Within r2SCAN, PtLaSiN [P4/nmm, tetragonal] is found to have a phonon-limited basal-plane resistivity at 300 K of 39.05 uOhm cm, a phonon contribution to the c-axis resistivity at 300 K of 34.71 uOhm cm, a λ of 0.407 and a 300 K electron mean free path of 5.809 nm.
Within r2SCAN, AlIn$_2$P$_3$ [P$\bar{3}$m1, trigonal] (ε$_{biax}$ = -3% in the (0001) plane, all other strains zero) is found to have a phonon-limited basal-plane resistivity at 300 K of 37.96 uOhm cm, a phonon contribution to the c-axis resistivity at 300 K of 41.23 uOhm cm, a λ of 0.810 and a 300 K electron mean free path of 3.738 nm.
Within r2SCAN, Al$_5$AgTi [P4/mmm, tetragonal] is found to have a phonon-limited basal-plane resistivity at 300 K of 26.94 uOhm cm, a phonon contribution to the c-axis resistivity at 300 K of 34.19 uOhm cm, a λ of 0.412 and a 300 K electron mean free path of 6.825 nm.
Within PBEsol, NiRu$_2$Mo [P$\bar{6}$m2, hexagonal] (pressurized to 1.5 GPa) is found to have a phonon-limited basal-plane resistivity at 300 K of 22.24 uOhm cm, a phonon contribution to the c-axis resistivity at 300 K of 28.99 uOhm cm, a λ of 0.718 and a 300 K electron mean free path of 2.734 nm.
Within r2SCAN, Cu$_6$AgPt [P4/mmm, tetragonal] is found to have a phonon-limited basal-plane resistivity at 300 K of 3.030 uOhm cm, a phonon contribution to the c-axis resistivity at 300 K of 3.062 uOhm cm, a λ of 0.105 and a 300 K electron mean free path of 40.12 nm.
Al$_2$Ti [P6$_3$/mmc, hexagonal] (cell parameters taken from ScAl$_2$) was studied in r2SCAN (remark: doubtful), where its phonon-limited basal-plane resistivity at 300 K equals 58.19 uOhm cm, its phonon contribution to the c-axis resistivity at 300 K equals 37.73 uOhm cm, its λ equals 0.173 and its 300 K electron mean free path equals 9.622 nm.
Within r2SCAN, Zn$_6$Nb$_2$Sc [P6/mmm, hexagonal] (remark: doubtful) is found to have a phonon-limited basal-plane resistivity at 300 K of 75.26 uOhm cm, a phonon contribution to the c-axis resistivity at 300 K of 52.34 uOhm cm, a λ of 0.673 and a 300 K electron mean free path of 2.816 nm.
Within PBEsol, Ge$_5$C [P3m1, trigonal] (remark: doubtful) is found to have a phonon-limited basal-plane resistivity at 300 K of 47.11 uOhm cm, a phonon contribution to the c-axis resistivity at 300 K of 350.5 uOhm cm, a λ of 0.167 and a 300 K electron mean free path of 19.37 nm.
Within r2SCAN, InNb$_4$SiC$_2$ [P$\bar{6}$m2, hexagonal] (cell parameters taken from Nb$_4$InGaC$_2$) is found to have a phonon-limited basal-plane resistivity at 300 K of 24.99 uOhm cm, a phonon contribution to the c-axis resistivity at 300 K of 172.3 uOhm cm, a λ of 0.440 and a 300 K electron mean free path of 5.310 nm.
RuW$_4$NbC$_6$ [P$\bar{6}$m2, hexagonal] was studied in r2SCAN, where its phonon-limited basal-plane resistivity at 300 K equals 30.68 uOhm cm, its phonon contribution to the c-axis resistivity at 300 K equals 890.5 uOhm cm and its 300 K electron mean free path equals 4.114 nm.
LuTe [P4/nmm, tetragonal] was studied in r2SCAN (remark: doubtful), where its phonon-limited basal-plane resistivity at 300 K equals 72.17 uOhm cm, its λ equals 1.214 and its 300 K electron mean free path equals 2.167 nm.
Cu$_3$NiMg$_2$ [R$\bar{3}$m, rhombohedral] (cell parameters taken from Mg$_2$IrCu$_3$) was studied in r2SCAN, where its phonon-limited basal-plane resistivity at 300 K equals 6.086 uOhm cm, its phonon contribution to the c-axis resistivity at 300 K equals 17.76 uOhm cm, its λ equals 0.178 and its 300 K electron mean free path equals 18.77 nm.